Calculated properties

With LAK on r2SCAN geometries, we obtain for the nearest metal to an H on metal at interstitial H (charge -1) in amorphous indium-zinc oxide (1:1 In:Zn) (remark: such values missed their lab check; a learned potential made the glass; some sites may ionize in a larger cell; some sites include a lasting rearrangement of the glass; most sites probably have a lower form) a size of the quadrupole coupling C_Q of ⁶⁷Zn (mean over 10 sites where that is Zn) of 19.1 MHz, a size of the quadrupole coupling C_Q of ⁶⁷Zn (lowest of 10 sites where that is Zn) of 8.8 MHz, a size of the quadrupole coupling C_Q of ⁶⁷Zn (highest of 10 sites where that is Zn) of 35.4 MHz, a scatter (1σ) of the size of the quadrupole coupling C_Q of ⁶⁷Zn (over 10 sites where that is Zn) of 7.0 MHz, a size of the quadrupole coupling C_Q of ⁶⁷Zn (mean over the 7 sites where it's bonded to 3 O and 1 H) of 19.8 MHz and a size of the quadrupole coupling C_Q of ⁶⁷Zn (mean over the 3 sites where it's bonded to 4 O and 1 H) of 17.4 MHz.